{"formula": "CsVOBr2Cl2", "sg": "C2", "xc": "r2SCAN+D3(BJ)-ATM", "remark": "doubtful: it includes the strain energy of another functional's geometry", "mixing enthalpy with respect to C2 CsVOCl4 and C2 CsVOBr4 [meV per atom]": 0.367}